Compound, Space group, Case, Method, Result, experiment
In₂Sr₂S₃, I2₁3, "neutral S vacancy (VS), S-rich growth conditions", r2SCAN+rVV10, defect formation enthalpy ΔHf 3.3 eV, -
rosiaite-type manganese antimonate, -, -, r2SCANh, formation energy per atom -1.7 eV/atom, -
MgLi₄N₂, P6₃mc, -, DFT-r2SCAN, formation energy per atom -0.6 eV/atom, -
antiperovskite InNi₃N, -, -, DFT-r2SCAN, net magnetization 0.0 μB/atom, -
NbAg₆P₅N₁₂, Pc, -, r2SCANh, calculated E_gap 2.8 eV, -
Ta3VOs4Ir4Zn4, P-43m, -, DFT-r2SCAN, formation energy per atom -0.4 eV/atom, -
CaSe, R-3m, -, "the study of doping limits (r2SCAN, against HSE06's band edges)", p-type pinning level E_pin − E_VBM -0.64 eV; CBM energy minus n-type Fermi-level pinning energy -0.66 eV; larger of the n-type and p-type doping limits -0.64 eV, -
LaVO4, P21/c, (110) surface, DFT-r2SCAN, surface formation energy 0.5 J m-2, -
Al₅BeIr₈K₂Ge₂, I4/mmm, -, DFT-r2SCAN, bulk modulus B0 37 GPa, -
calcium orthogermanate, Pbam, -, DFT-HSE06, calculated smallest direct gap 4.75 eV; D_calc 4.37 g/cm³; E_hull (compound itself excluded from the hull) 159 meV per atom, Ca2GeO4 (α): density = 3.62 g/cm³
Al₇ScO₁₂, R3, -, DFT-r2SCAN, net magnetization 0.0 μB/atom, -
LiSb3O8, P21/c, (111) surface, DFT-r2SCAN, IP 7.6 eV, -
ZrTmKSe₄, P2₁/c, -, r2SCAN+rVV10, bulk modulus B0 53 GPa, -
Al₄Zn(112̄0) surface, R3̄m, -, the study of adsorption in HSE06+D4 (starting from r2SCAN's structures), O adsorption energy (HSE06+D4) -1.55 eV, -
BiSe, R-3m, -, r2SCAN+D4, D_calc 7.98 g/cm³; E_hull (compound itself excluded from the hull) 62 meV per atom; Fermi-level density of states 0.30 per eV per atom, "BiSe (nevskite, P-3m1): density = 8.31 g/cm³"
ZrBa₄O₆, R3̄c, -, DFT-r2SCAN, rigidity modulus 39 GPa; modulus of elasticity 101 GPa, -
GaBe₂LiS₄, I4̄, -, DFT-HSE06, calculated smallest direct gap 4.09 eV; D_calc 2.78 g/cm³; E_hull (compound itself excluded from the hull) 37 meV per atom, -
CuPS₃, P4₂/mnm, -, an optimally tuned hybrid (PBE-based), tuned percentage of short-range HF exchange 24.9 %; WF spread Ω for the orbital used to tune the hybrid 0.79 Å², -
Al2UO6, P-31m, -, r2SCANh, calculated smallest direct gap 2.73 eV; calculated Eg (with SOC) 2.48 eV; D_calc 6.95 g/cm³; E_hull (compound itself excluded from the hull) 25 meV per atom, -
GaBePSe, R3m, -, HSE06+D3, formation energy per atom -0.7 eV/atom, -
Pt₆NbTi₂, Immm, -, DFT-r2SCAN, formation energy per atom -0.9 eV/atom, -
HfGe, Fm3̄m, compare: mixture, DFT (LDA), LDA equilibrium volume 18.80 Å³/atom; E_f (LDA) -0.673 eV/atom, -
Nb₂AgO₆(001) surface, P2₁/c, on: anion, DFT-r2SCAN, energy of adsorption of CH₃ at an anionic site -1.25 eV, -
Mo₃VCuS₈, P2₁/c, -, DFT-r2SCAN, bulk modulus B0 70 GPa, -